Computed values

| formula | symmetry | system | functional | remark | result |
|---|---|---|---|---|---|
| Mg5TeSe4 | Immm | +1% biaxial strain in the (100) plane | mTASK | - | theoretical band gap Eg 3.03 eV |
| GeH4 | C2/c | at 2 GPa | HSE06+D3(BJ) | - | theoretical minimum direct energy gap 6.890 eV |
| AsTe | Fm-3m | under +1.2% shear between [001] and [110] | hybrid DFT (HSE06) | - | theoretical band gap Eg 0.00 eV |
| Sr2TeCl2 | P-3m1 | - | HSE06+D3(BJ) | doubtful | hole conductivity effective mass (directional harmonic mean) 0.755 m0 |
| PtIrW2 | Pmmm | - | DFT (r2SCAN) | - | transverse sound velocity vt of the polycrystalline aggregate 2.987 km s⁻¹; Debye temperature derived from elastic moduli 399.9 K |
| MoNb5 | P4/mmm | - | hybrid DFT (HSE06) | - | theoretical band gap Eg 0.00 eV |
| SnZrCa2O6 | Pmm2 | fixed Pb2ZrSnO6 cell | GW (G₀W₀@PBEsol) | - | theoretical band gap Eg 4.53 eV |
| LiNbO3-type SnZnO3 | - | +1.2% uniaxial deformation along [1-100] | hybrid DFT (HSE06) | - | strain averaged over the two transverse directions -0.388 % |
| BiNaS2 | Cmmm | - | PBEsol+D3(BJ) | - | electron band mass 0.13 m0 |
| Ti2PdNiSi4 | Pm | - | DFT (LDA) | - | DOS near EF (about ±0.2 eV) 0.605 states/eV per atom |
| In2Ga3AlAs6 | C222 | - | Hartree-Fock | - | theoretical minimum direct energy gap 6.787 eV |
| Mg4TiSnO8 | P-1 | -1.5% biaxial strain in the (001) plane, other dimensions held | hybrid DFT (HSE06) | - | theoretical minimum direct energy gap 4.428 eV |